Computed values

| Formula | System | Theory | Wiberg bond order between the central Nb and the leaving O |
|---|---|---|---|
| the transition state in the aqueous cleavage of the Nb-O bond of NbO(OH)2-ONbO(OH)2 (a cluster model of Nb2O5) by water | 3 further explicit waters, in pure water, hydrolysis; at this point: Nb-O breaks | ωB97M-V/SMD//B3LYP-D4 | 0.04 |